Relaxed structures from a DFT study of vanadium (V, which isn't a vacancy) on Mg's site in MgO (Fm-3m)

They can include metastable forms and reference structures, such as a clean host or a free molecule. Learned potentials proposed many of the starting structures, and made any amorphous part.

A periodic cell (Mg79O80V, net moment 3 μB), relaxed in HSE06:
160
Lattice="4.2038 8.4076 -8.4076 8.4076 8.4076 4.2038 8.4076 -8.4076 4.2038" pbc="T T T"
Mg 4.204 6.303 -6.303
O 6.304 6.307 -6.307
Mg 6.309 8.408 -6.302
O 8.41 8.408 -6.303
O 8.405 2.104 -4.204
Mg 10.506 2.105 -4.204
O 2.102 4.204 -4.204
Mg 4.203 4.203 -4.203
O 6.305 4.204 -4.204
Mg 8.407 4.205 -4.204
O 10.507 4.207 -4.204
O 4.204 6.303 -4.201
Mg 6.305 6.306 -4.203
O 8.407 6.306 -4.204
Mg 10.509 6.307 -4.204
O 6.307 8.408 -4.201
Mg 8.408 8.408 -4.203
O 10.51 8.408 -4.203
O 8.407 10.509 -4.204
Mg 10.509 10.509 -4.204
O 10.507 12.608 -4.204
Mg 6.306 0 -2.102
O 8.405 0 -2.1
Mg 10.506 0 -2.099
O 12.611 0 -2.066
O 2.101 2.101 -2.101
Mg 4.205 2.102 -2.101
O 6.306 2.102 -2.102
Mg 8.407 2.102 -2.103
O 10.511 2.101 -2.103
Mg 12.611 2.105 -2.099
O 14.712 2.101 -2.103
O 4.204 4.203 -2.101
Mg 6.306 4.204 -2.102
O 8.408 4.203 -2.102
Mg 10.51 4.205 -2.102
O 12.611 4.207 -2.1
Mg 14.713 4.205 -2.102
O 6.306 6.305 -2.102
Mg 8.408 6.304 -2.103
O 10.51 6.306 -2.102
Mg 12.611 6.307 -2.101
O 14.713 6.306 -2.102
Mg 6.306 8.408 -2.102
O 8.408 8.408 -2.103
Mg 10.511 8.408 -2.103
O 12.612 8.408 -2.102
Mg 14.713 8.408 -2.103
Mg 8.408 10.511 -2.103
O 10.51 10.509 -2.102
Mg 12.611 10.509 -2.101
O 14.713 10.509 -2.102
Mg 10.51 12.61 -2.102
O 12.611 12.608 -2.1
Mg 14.713 12.611 -2.102
Mg 6.307 -2.103 0
O 8.408 -2.102 -0.001
Mg 10.51 -2.102 0.001
V 0 0 0
O 2.137 0 0
Mg 4.213 0 0.001
O 6.307 0 0.001
Mg 8.407 0 0
O 10.507 0 0.003
Mg 12.611 0 0.009
Mg 2.105 2.105 0
O 4.207 2.104 0
Mg 6.307 2.103 0
O 8.408 2.102 -0.001
Mg 10.51 2.102 0.001
O 12.611 2.104 0.003
Mg 14.713 2.102 0.001
Mg 4.205 4.205 0
O 6.306 4.204 0
Mg 8.408 4.203 -0.001
O 10.509 4.204 0
Mg 12.611 4.205 0.001
O 14.713 4.203 0
Mg 16.814 4.203 0
Mg 6.306 6.306 -0.001
O 8.408 6.303 -0.003
Mg 10.509 6.306 -0.001
O 12.611 6.306 0.001
Mg 14.712 6.305 0
O 16.812 6.303 0
Mg 18.914 6.302 0
Mg 8.408 8.408 -0.009
O 10.512 8.408 -0.003
Mg 12.612 8.408 0
O 14.712 8.408 -0.001
Mg 16.806 8.408 -0.001
O 18.881 8.408 0
Mg 10.509 10.509 -0.001
O 12.611 10.509 0.001
Mg 14.712 10.511 0
O 4.204 -4.204 2.102
Mg 6.306 -4.203 2.102
O 8.408 -4.201 2.1
Mg 10.509 -4.203 2.102
Mg 4.204 -2.102 2.102
O 6.306 -2.101 2.102
Mg 8.408 -2.101 2.101
O 10.509 -2.102 2.102
Mg 12.611 -2.103 2.103
Mg 6.306 0 2.103
O 8.407 0 2.102
Mg 10.508 0 2.103
O 12.611 0 2.103
Mg 4.205 2.102 2.102
O 6.306 2.101 2.102
Mg 8.408 2.101 2.101
O 10.509 2.101 2.102
Mg 12.611 2.103 2.103
O 14.713 2.102 2.102
O 4.204 4.204 2.102
Mg 6.306 4.203 2.102
O 8.408 4.201 2.1
Mg 10.509 4.203 2.102
O 12.611 4.205 2.102
Mg 14.713 4.204 2.102
O 16.815 4.205 2.101
O 6.307 6.307 2.103
Mg 8.408 6.303 2.099
O 10.508 6.307 2.103
Mg 12.612 6.306 2.103
O 14.713 6.305 2.102
Mg 16.814 6.306 2.101
O 18.918 6.307 2.101
O 8.408 8.408 2.066
Mg 10.513 8.408 2.099
O 12.614 8.408 2.1
O 8.407 -6.27 4.204
Mg 8.408 -4.195 4.204
O 10.512 -4.201 4.204
O 8.408 -2.1 4.204
Mg 10.51 -2.101 4.204
O 12.612 -2.102 4.204
Mg 8.408 0 4.204
O 10.509 0 4.203
Mg 12.611 0 4.203
O 14.712 0 4.201
O 8.408 2.1 4.204
Mg 10.51 2.101 4.204
O 12.612 2.102 4.204
Mg 14.714 2.102 4.203
O 16.815 2.104 4.201
Mg 8.408 4.195 4.204
O 10.512 4.201 4.204
Mg 12.612 4.203 4.204
O 14.714 4.203 4.204
Mg 16.816 4.205 4.203
O 8.408 6.27 4.204
Mg 10.513 6.303 4.204
O 12.614 6.304 4.204
Mg 12.611 -2.102 6.306
O 12.609 0 6.303
Mg 14.711 0 6.303
Mg 12.611 2.102 6.306
O 14.715 2.101 6.307
Mg 16.815 2.105 6.303

A periodic cell (Mg79O80V, charge +2, net moment 1 μB), relaxed in HSE06:
160
Lattice="4.2038 8.4076 -8.4076 8.4076 8.4076 4.2038 8.4076 -8.4076 4.2038" pbc="T T T"
Mg 4.204 6.282 -6.259
O 6.291 6.317 -6.32
Mg 6.334 8.408 -6.278
O 8.414 2.087 -4.204
Mg 10.463 2.126 -4.204
O 2.102 4.204 -4.204
Mg 4.203 4.199 -4.197
O 6.301 4.205 -4.207
Mg 8.401 4.208 -4.205
O 10.532 4.185 -4.205
O 4.203 6.32 -4.21
Mg 6.31 6.302 -4.197
O 8.407 6.304 -4.21
Mg 10.506 6.315 -4.206
O 6.29 8.408 -4.215
Mg 8.412 8.408 -4.204
O 10.506 8.408 -4.209
O 8.407 10.511 -4.21
Mg 10.506 10.501 -4.206
O 10.532 12.63 -4.205
O 12.611 0 -2.218
Mg 6.306 0 -2.102
O 8.419 0 -2.117
Mg 10.482 0 -2.073
O 2.087 2.091 -2.087
Mg 4.21 2.105 -2.106
O 6.306 2.1 -2.102
Mg 8.401 2.105 -2.098
O 10.524 2.091 -2.116
Mg 12.611 2.126 -2.055
O 14.699 2.091 -2.117
O 4.2 4.202 -2.097
Mg 6.306 4.204 -2.102
O 8.411 4.202 -2.107
Mg 10.506 4.207 -2.101
O 12.61 4.185 -2.124
Mg 14.715 4.207 -2.099
O 6.306 6.307 -2.102
Mg 8.408 6.303 -2.11
O 10.509 6.303 -2.105
Mg 12.61 6.315 -2.099
O 14.71 6.303 -2.101
Mg 6.306 8.408 -2.102
O 8.405 8.408 -2.113
Mg 10.511 8.408 -2.111
O 12.606 8.408 -2.098
Mg 14.704 8.408 -2.104
O 16.824 8.408 -2.085
Mg 8.408 10.512 -2.11
O 10.509 10.512 -2.105
Mg 12.61 10.5 -2.099
O 14.71 10.512 -2.101
Mg 10.506 12.608 -2.101
O 12.61 12.63 -2.124
Mg 14.715 12.608 -2.099
Mg 8.408 8.408 -0.053
Mg 6.314 -2.105 0
O 8.414 -2.103 -0.001
Mg 10.506 -2.105 0.008
V 0 0 0
O 1.986 0 0
Mg 4.256 0 0
O 6.317 0 -0.003
Mg 8.408 0 0.004
O 10.526 0 -0.009
Mg 2.149 2.126 0
O 4.198 2.087 0.001
Mg 6.314 2.105 0
O 8.414 2.103 -0.001
Mg 10.506 2.105 0.008
O 12.611 2.088 -0.006
Mg 14.717 2.105 0.007
Mg 4.211 4.208 0.001
O 6.31 4.205 0.003
Mg 8.409 4.199 -0.007
O 10.51 4.204 0
Mg 12.61 4.208 0.007
O 14.709 4.202 -0.003
Mg 16.808 4.199 -0.001
Mg 6.302 6.302 -0.007
O 8.408 6.32 0.006
Mg 10.513 6.303 -0.008
O 12.605 6.304 0.001
Mg 14.705 6.303 0
O 16.821 6.32 -0.001
Mg 18.87 6.282 0
O 10.493 8.408 0.009
Mg 12.611 8.408 -0.004
O 14.702 8.408 0.002
Mg 16.763 8.408 0
O 19.033 8.408 0
Mg 10.513 10.512 -0.008
O 12.605 10.511 0.001
Mg 14.705 10.512 0
Mg 12.611 0 0.052
O 4.204 -4.204 2.102
Mg 6.304 -4.2 2.099
O 8.409 -4.222 2.124
Mg 10.513 -4.2 2.101
Mg 4.212 -2.105 2.106
O 6.309 -2.104 2.101
Mg 8.409 -2.093 2.099
O 10.51 -2.104 2.105
Mg 12.611 -2.105 2.11
O 4.195 0 2.085
Mg 6.315 0 2.104
O 8.413 0 2.098
Mg 10.508 0 2.111
O 12.614 0 2.113
Mg 4.212 2.105 2.106
O 6.309 2.104 2.101
Mg 8.409 2.093 2.099
O 10.51 2.104 2.105
Mg 12.611 2.105 2.11
O 14.713 2.1 2.102
O 4.204 4.204 2.102
Mg 6.304 4.2 2.099
O 8.409 4.222 2.124
Mg 10.513 4.2 2.101
O 12.608 4.205 2.106
Mg 14.713 4.204 2.102
O 16.819 4.205 2.097
O 6.32 6.317 2.117
Mg 8.408 6.282 2.055
O 10.495 6.317 2.116
Mg 12.618 6.302 2.098
O 14.713 6.307 2.102
Mg 16.809 6.302 2.106
O 18.932 6.317 2.087
Mg 10.537 8.408 2.073
O 12.6 8.408 2.117
O 8.408 8.408 2.218
O 8.408 -6.514 4.204
O 10.487 -4.222 4.205
Mg 8.408 -4.13 4.204
O 8.408 -2.092 4.204
Mg 10.513 -2.093 4.206
O 12.612 -2.103 4.21
Mg 8.408 0 4.204
O 10.513 0 4.209
Mg 12.607 0 4.204
O 14.729 0 4.215
O 8.408 2.092 4.204
Mg 10.513 2.093 4.206
O 12.612 2.103 4.21
Mg 14.709 2.105 4.197
O 16.816 2.087 4.21
Mg 8.408 4.13 4.204
O 10.487 4.222 4.205
Mg 12.618 4.199 4.205
O 14.718 4.202 4.207
Mg 16.816 4.208 4.197
Mg 10.556 6.282 4.204
O 12.605 6.32 4.204
O 8.408 6.513 4.204
Mg 12.603 -2.105 6.302
Mg 14.685 0 6.278
Mg 12.603 2.105 6.302
O 14.728 2.091 6.32
Mg 16.816 2.126 6.259

A periodic cell (Mg79O80V, charge +3), relaxed in HSE06:
160
Lattice="4.2038 8.4076 -8.4076 8.4076 8.4076 4.2038 8.4076 -8.4076 4.2038" pbc="T T T"
Mg 4.189 6.312 -6.305
O 6.319 6.282 -6.306
Mg 8.36 6.355 -6.306
Mg 6.296 8.416 -6.308
O 10.509 4.204 -4.42
O 8.432 2.124 -4.228
Mg 10.509 2.052 -4.156
Mg 4.204 4.204 -4.204
O 6.325 4.204 -4.232
Mg 8.362 4.204 -4.157
Mg 12.658 4.204 -4.158
O 4.204 6.303 -4.204
Mg 6.298 6.311 -4.202
O 8.432 6.284 -4.228
Mg 10.509 6.355 -4.156
O 6.311 8.405 -4.21
Mg 8.403 8.419 -4.202
O 10.507 8.394 -4.228
Mg 12.613 8.419 -4.199
O 8.403 10.51 -4.207
Mg 10.505 10.524 -4.199
O 12.608 10.51 -4.199
O 10.499 12.611 -4.197
Mg 12.595 12.611 -4.207
O 12.608 14.713 -4.199
Mg 12.613 16.804 -4.199
O 8.408 0 -2.102
Mg 10.507 -0.008 -2.092
O 12.605 0.002 -2.107
O 2.088 2.125 -2.102
Mg 4.219 2.096 -2.103
O 6.318 2.103 -2.108
Mg 8.406 2.098 -2.091
O 10.509 2.125 -2.115
Mg 12.613 2.096 -2.094
O 14.707 2.103 -2.114
O 4.226 4.204 -2.108
Mg 6.308 4.204 -2.095
O 8.438 4.204 -2.118
O 12.583 4.204 -2.121
Mg 14.72 4.204 -2.104
O 6.318 6.305 -2.108
Mg 8.406 6.31 -2.091
O 10.509 6.282 -2.115
Mg 12.613 6.311 -2.094
O 14.707 6.305 -2.114
Mg 6.308 8.399 -2.112
O 8.408 8.408 -2.102
Mg 10.507 8.416 -2.092
O 12.605 8.405 -2.107
Mg 14.703 8.399 -2.104
Mg 8.409 10.505 -2.113
O 10.497 10.511 -2.096
Mg 12.596 10.504 -2.101
O 14.727 10.533 -2.102
Mg 16.767 10.46 -2.102
Mg 10.508 12.611 -2.109
O 12.589 12.611 -2.096
Mg 14.616 12.611 -2.103
Mg 10.509 4.204 -2.005
O 10.49 -4.204 0.028
Mg 6.306 -2.052 -0.048
O 8.383 -2.124 0.025
Mg 10.517 -2.096 -0.002
O 2.102 0 0
Mg 4.202 0.012 -0.005
O 6.308 -0.013 0.024
Mg 8.412 0.012 -0.002
O 10.504 -0.002 0.006
Mg 12.611 0 0
Mg 2.113 2.098 0.002
O 4.207 2.103 -0.005
Mg 6.31 2.116 -0.005
O 8.412 2.103 0.003
Mg 10.51 2.096 0.015
O 12.611 2.105 0
Mg 14.712 2.096 -0.015
Mg 4.22 4.204 0.003
O 6.316 4.204 -0.006
Mg 8.404 4.204 0.016
O 10.515 4.204 0.023
Mg 12.611 4.204 0
O 14.707 4.204 -0.023
Mg 16.818 4.204 -0.016
Mg 6.31 6.292 -0.005
O 8.412 6.305 0.003
Mg 10.51 6.312 0.015
O 12.611 6.303 0
Mg 14.712 6.312 -0.015
O 16.811 6.305 -0.003
Mg 18.913 6.292 0.005
Mg 8.412 8.396 -0.002
O 10.504 8.41 0.006
Mg 12.611 8.408 0
O 14.718 8.41 -0.006
Mg 16.811 8.396 0.002
O 18.915 8.421 -0.024
Mg 10.517 10.504 -0.002
O 12.611 10.512 0
Mg 14.705 10.504 0.002
Mg 14.714 4.204 2.005
O 4.42 -4.204 2.102
V 6.306 -4.204 2.102
O 8.191 -4.204 2.102
Mg 10.606 -4.204 2.103
O 6.306 -2.318 2.102
Mg 8.455 -2.052 2.102
O 10.496 -2.125 2.102
Mg 12.627 -2.096 2.101
O 4.228 -0.013 2.099
O 8.383 -0.013 2.104
Mg 10.519 0.008 2.104
O 12.618 0.002 2.107
Mg 6.306 0.1 2.102
Mg 4.199 2.116 2.098
O 6.306 2.12 2.102
Mg 8.412 2.116 2.106
O 10.515 2.103 2.114
Mg 12.609 2.096 2.094
O 14.714 2.125 2.115
Mg 6.306 4.204 2.102
O 8.414 4.204 2.112
Mg 10.503 4.204 2.104
O 12.64 4.204 2.121
O 16.785 4.204 2.118
O 6.306 6.288 2.102
Mg 8.412 6.292 2.106
O 10.515 6.305 2.114
Mg 12.609 6.311 2.094
O 14.714 6.282 2.115
Mg 16.817 6.31 2.091
O 18.905 6.305 2.108
O 8.383 8.421 2.104
Mg 10.519 8.399 2.104
O 12.618 8.405 2.107
Mg 14.716 8.416 2.092
O 8.383 -6.284 4.179
O 10.494 -4.204 4.174
O 8.383 -2.124 4.179
Mg 10.52 -2.098 4.206
O 12.614 -2.103 4.199
O 10.509 0 4.204
Mg 12.61 -0.012 4.199
O 14.716 0.013 4.228
Mg 10.499 2.098 4.202
O 12.636 2.124 4.229
Mg 14.714 2.052 4.156
O 16.79 2.124 4.228
O 10.525 4.204 4.234
Mg 12.565 4.204 4.158
Mg 16.861 4.204 4.157
Mg 10.499 6.31 4.202
O 12.636 6.284 4.229
O 14.713 4.204 4.42
O 12.605 -4.204 6.296
Mg 12.607 -2.116 6.302
Mg 14.713 -0.099 6.306
O 12.635 0.013 6.303
Mg 16.863 2.052 6.306
O 14.713 2.318 6.306

A periodic cell (Mg79O80V, charge +2, net moment 1 μB), relaxed in HSE06:
160
Lattice="4.2038 8.4076 -8.4076 8.4076 8.4076 4.2038 8.4076 -8.4076 4.2038" pbc="T T T"
Mg 4.194 6.309 -6.306
O 6.324 6.283 -6.307
Mg 8.385 6.353 -6.307
Mg 6.301 8.414 -6.308
O 10.51 4.204 -4.321
O 8.421 2.115 -4.22
Mg 10.51 2.072 -4.176
Mg 4.204 4.204 -4.205
O 6.327 4.204 -4.23
Mg 8.386 4.204 -4.159
Mg 12.634 4.204 -4.159
O 4.204 6.301 -4.205
Mg 6.304 6.309 -4.203
O 8.421 6.292 -4.22
Mg 10.51 6.335 -4.176
O 6.309 8.405 -4.209
Mg 8.405 8.416 -4.202
O 10.509 8.399 -4.219
Mg 12.613 8.416 -4.2
O 8.405 10.51 -4.207
Mg 10.507 10.517 -4.203
O 12.612 10.511 -4.2
O 10.503 12.611 -4.202
O 12.612 14.711 -4.2
Mg 12.613 16.806 -4.2
O 8.408 0 -2.103
Mg 10.508 -0.005 -2.098
O 12.61 -0.002 -2.106
O 2.084 2.124 -2.103
Mg 4.214 2.098 -2.104
O 6.313 2.103 -2.107
Mg 8.407 2.097 -2.095
O 10.51 2.115 -2.112
Mg 12.613 2.096 -2.097
O 14.71 2.103 -2.11
O 4.219 4.204 -2.108
Mg 6.308 4.204 -2.097
O 8.427 4.204 -2.111
Mg 10.51 4.204 -2.051
O 12.595 4.204 -2.113
Mg 14.717 4.204 -2.102
O 6.313 6.304 -2.107
Mg 8.407 6.31 -2.095
O 10.51 6.293 -2.112
Mg 12.613 6.311 -2.097
O 14.71 6.304 -2.11
Mg 6.307 8.402 -2.108
O 8.408 8.407 -2.103
Mg 10.508 8.412 -2.098
O 12.61 8.409 -2.106
Mg 14.708 8.401 -2.104
Mg 8.409 10.505 -2.111
O 10.502 10.511 -2.099
Mg 12.601 10.505 -2.102
O 14.731 10.531 -2.103
Mg 16.792 10.461 -2.103
Mg 10.507 12.611 -2.109
O 12.596 12.611 -2.098
Mg 14.641 12.611 -2.103
O 10.488 -4.204 0.023
Mg 6.306 -2.072 -0.03
O 8.395 -2.116 0.014
Mg 10.511 -2.098 -0.003
O 2.102 0 -0.001
Mg 4.202 0.009 -0.006
O 6.307 -0.008 0.013
Mg 8.411 0.008 -0.004
O 10.507 -0.002 0.003
Mg 12.612 -0.001 -0.001
Mg 2.106 2.099 0.001
O 4.203 2.104 -0.006
Mg 6.309 2.11 -0.003
O 8.411 2.102 0
Mg 10.51 2.099 0.007
O 12.612 2.102 -0.001
Mg 14.713 2.099 -0.009
Mg 4.215 4.204 0.002
O 6.312 4.204 -0.004
Mg 8.407 4.204 0.009
O 10.514 4.204 0.009
Mg 12.612 4.204 -0.001
O 14.71 4.204 -0.012
Mg 16.816 4.204 -0.011
Mg 6.309 6.298 -0.003
O 8.411 6.305 0
Mg 10.51 6.308 0.007
O 12.612 6.305 -0.001
Mg 14.713 6.308 -0.009
O 16.812 6.305 -0.003
Mg 18.915 6.298 0.001
Mg 8.411 8.399 -0.004
O 10.507 8.41 0.003
Mg 12.612 8.408 -0.001
O 14.716 8.41 -0.005
Mg 16.813 8.399 0.002
O 18.916 8.415 -0.015
Mg 10.511 10.506 -0.003
O 12.612 10.514 -0.001
Mg 14.712 10.506 0.001
Mg 14.713 4.204 2.049
O 4.412 -4.204 2.101
V 6.306 -4.204 2.101
O 8.2 -4.204 2.101
Mg 10.582 -4.204 2.101
O 6.306 -2.218 2.101
Mg 8.431 -2.054 2.101
O 10.492 -2.124 2.101
Mg 12.622 -2.098 2.1
O 4.218 -0.006 2.099
O 8.393 -0.006 2.102
Mg 10.515 0.006 2.102
O 12.613 -0.002 2.103
Mg 6.306 0.054 2.101
Mg 4.202 2.11 2.098
O 6.306 2.11 2.101
Mg 8.41 2.11 2.103
O 10.513 2.103 2.108
Mg 12.61 2.096 2.094
O 14.713 2.115 2.11
Mg 6.306 4.204 2.101
O 8.413 4.204 2.108
Mg 10.506 4.204 2.099
O 12.628 4.204 2.11
O 16.796 4.204 2.108
O 6.306 6.297 2.101
Mg 8.41 6.297 2.103
O 10.513 6.304 2.108
Mg 12.61 6.311 2.094
O 14.713 6.293 2.11
Mg 16.816 6.31 2.093
O 18.91 6.304 2.104
O 8.393 8.413 2.102
Mg 10.515 8.401 2.102
O 12.613 8.409 2.103
Mg 14.715 8.412 2.096
O 8.396 -6.293 4.188
O 10.491 -4.204 4.176
O 8.396 -2.115 4.188
Mg 10.513 -2.1 4.204
O 12.611 -2.104 4.198
O 10.51 0 4.203
Mg 12.61 -0.009 4.198
O 14.714 0.008 4.217
Mg 10.506 2.099 4.201
O 12.624 2.115 4.218
Mg 14.713 2.072 4.174
O 16.802 2.115 4.218
Mg 8.397 4.204 4.199
O 10.529 4.204 4.229
Mg 12.589 4.204 4.157
Mg 16.837 4.204 4.157
Mg 10.506 6.308 4.201
O 12.624 6.292 4.218
O 14.713 4.204 4.319
O 12.606 -4.204 6.297
Mg 12.609 -2.111 6.302
Mg 14.713 -0.055 6.305
O 12.626 0.006 6.303
Mg 16.838 2.054 6.305
O 14.713 2.217 6.305

A periodic cell (Mg79O80V, charge +1, net moment 2 μB), relaxed in HSE06:
160
Lattice="4.2038 8.4076 -8.4076 8.4076 8.4076 4.2038 8.4076 -8.4076 4.2038" pbc="T T T"
Mg 4.204 6.287 -6.288
O 6.3 6.311 -6.313
Mg 6.328 8.406 -6.286
O 8.414 2.094 -4.205
Mg 10.492 2.121 -4.205
O 2.102 4.204 -4.205
Mg 4.204 4.201 -4.202
O 6.305 4.204 -4.206
Mg 8.405 4.206 -4.205
O 10.518 4.198 -4.205
O 4.205 6.314 -4.211
Mg 6.308 6.303 -4.202
O 8.407 6.306 -4.208
Mg 10.51 6.309 -4.205
O 6.298 8.407 -4.211
Mg 8.412 8.408 -4.203
O 10.508 8.408 -4.207
O 8.407 10.509 -4.207
Mg 10.51 10.506 -4.205
O 10.518 12.617 -4.205
O 12.614 0.003 -2.163
Mg 6.306 0 -2.103
O 8.415 0 -2.112
Mg 10.492 0 -2.084
O 2.096 2.096 -2.098
Mg 4.207 2.104 -2.105
O 6.306 2.101 -2.103
Mg 8.405 2.104 -2.101
O 10.516 2.096 -2.109
Mg 12.61 2.124 -2.081
O 14.708 2.097 -2.108
O 4.203 4.204 -2.102
Mg 6.306 4.204 -2.103
O 8.409 4.203 -2.104
Mg 10.507 4.208 -2.101
O 12.611 4.199 -2.11
Mg 14.716 4.208 -2.1
O 6.306 6.307 -2.103
Mg 8.408 6.305 -2.106
O 10.509 6.306 -2.103
Mg 12.611 6.309 -2.103
O 14.714 6.306 -2.102
Mg 6.306 8.408 -2.103
O 8.406 8.407 -2.106
Mg 10.511 8.408 -2.107
O 12.609 8.408 -2.101
Mg 14.71 8.408 -2.104
O 16.821 8.408 -2.094
Mg 8.408 10.51 -2.106
O 10.509 10.51 -2.103
Mg 12.611 10.506 -2.103
O 14.713 10.51 -2.102
Mg 10.508 12.607 -2.101
O 12.611 12.617 -2.111
Mg 14.715 12.608 -2.101
Mg 6.309 -2.102 -0.001
O 8.411 -2.102 -0.002
Mg 10.508 -2.104 0.003
V 0.001 0 -0.001
O 2.042 0.003 0.001
Mg 4.227 0 -0.001
O 6.31 0 -0.003
Mg 8.407 0 0.002
O 10.52 0 -0.007
Mg 12.612 0 0.022
Mg 2.124 2.124 -0.003
O 4.199 2.094 -0.001
Mg 6.309 2.103 -0.001
O 8.411 2.101 -0.002
Mg 10.508 2.104 0.003
O 12.612 2.095 -0.006
Mg 14.716 2.105 0.002
Mg 4.208 4.207 -0.001
O 6.308 4.204 0
Mg 8.408 4.2 -0.004
O 10.51 4.204 -0.001
Mg 12.612 4.207 0.002
O 14.712 4.204 -0.002
Mg 16.812 4.201 -0.001
Mg 6.304 6.303 -0.004
O 8.408 6.313 0.004
Mg 10.512 6.304 -0.005
O 12.609 6.306 0
Mg 14.711 6.305 -0.001
O 16.821 6.313 -0.001
Mg 18.896 6.284 0.001
Mg 8.408 8.407 -0.024
O 10.5 8.408 0.005
Mg 12.613 8.408 -0.004
O 14.71 8.408 0.001
Mg 16.793 8.407 -0.001
O 18.978 8.405 -0.003
Mg 10.512 10.511 -0.005
O 12.609 10.509 0
Mg 14.711 10.51 -0.001
O 4.204 -4.204 2.101
Mg 6.305 -4.2 2.099
O 8.409 -4.21 2.109
Mg 10.512 -4.2 2.099
Mg 4.208 -2.104 2.103
O 6.307 -2.102 2.1
Mg 8.409 -2.098 2.101
O 10.511 -2.102 2.101
Mg 12.612 -2.103 2.104
O 4.199 0 2.092
Mg 6.31 0 2.102
O 8.411 0 2.099
Mg 10.509 0 2.105
O 12.614 0 2.104
Mg 4.208 2.104 2.103
O 6.306 2.102 2.1
Mg 8.409 2.098 2.101
O 10.511 2.102 2.101
Mg 12.612 2.103 2.104
O 14.714 2.101 2.101
O 4.204 4.204 2.101
Mg 6.304 4.2 2.098
O 8.409 4.209 2.108
Mg 10.513 4.2 2.099
O 12.611 4.204 2.102
Mg 14.714 4.204 2.101
O 16.817 4.204 2.1
O 6.312 6.311 2.107
Mg 8.41 6.284 2.079
O 10.504 6.312 2.107
Mg 12.615 6.303 2.099
O 14.714 6.307 2.101
Mg 16.813 6.303 2.103
O 18.924 6.312 2.096
Mg 10.528 8.408 2.082
O 12.605 8.408 2.11
O 8.406 8.405 2.161
O 8.411 -6.365 4.205
Mg 8.408 -4.18 4.203
O 10.503 -4.209 4.203
O 8.408 -2.1 4.203
Mg 10.51 -2.098 4.203
O 12.613 -2.101 4.205
Mg 8.408 0 4.203
O 10.512 0 4.205
Mg 12.608 0 4.201
O 14.722 0 4.209
O 8.408 2.1 4.203
Mg 10.51 2.098 4.203
O 12.613 2.102 4.206
Mg 14.712 2.105 4.2
O 16.816 2.094 4.209
Mg 8.408 4.18 4.203
O 10.502 4.21 4.203
Mg 12.615 4.201 4.203
O 14.715 4.204 4.204
Mg 16.816 4.207 4.2
Mg 10.528 6.287 4.203
O 12.606 6.314 4.203
O 8.406 6.365 4.2
Mg 12.608 -2.104 6.303
Mg 14.692 0.002 6.284
Mg 12.608 2.104 6.303
O 14.72 2.097 6.311
Mg 16.816 2.121 6.286
